Simulation summary

Q: What does r2SCAN+rVV10 give for the 13-cation-layer α-Ga2O3(10-10) slab (corundum, R-3c) in vacuum (indices in the a, b, c = 5.0, 5.0, 13.4 Å setting, adsorbate-free) (remark: not checked against measurements)?
A: The effective coordination number in cation layer 1 (counted from the surface, mean of both faces) is 3.8, the effective coordination number in cation layer 2 (counted from the surface, mean of both faces) is 5.4, the effective coordination number in cation layer 3 (counted from the surface, mean of both faces) is 5.6, the effective coordination number in cation layer 4 (counted from the surface, mean of both faces) is 5.6, the effective coordination number in cation layer 5 (counted from the surface, mean of both faces) is 5.8 and the effective coordination number in cation layer 6 (counted from the surface, mean of both faces) is 5.7.

Task: estimate the r2SCAN+rVV10 result for a freestanding nanosheet of polar Pmn2_1-phase HfO2 with (100) faces and 8 cation layers (hkl in the 3.4 × 5.1 × 3.8 Å cell setting, 3 H2O/39 Å² adsorbed on each face) (remark: not checked against measurements).
Answer: effective coordination number in cation layer 1 (counted from the surface, mean of both faces) 6.2, effective coordination number in cation layer 2 (counted from the surface, mean of both faces) 6.8, effective coordination number in cation layer 3 (counted from the surface, mean of both faces) 6.7 and effective coordination number in cation layer 4 (counted from the surface, mean of both faces) 6.7